Simulation summary

AgCsF6Sn in P312 by r2SCAN with independent particles and HSE06's gap → electronic permittivity by independent particles 2.02, Abbe number 72.6, absorption coefficient at 589 nm 0.00 per μm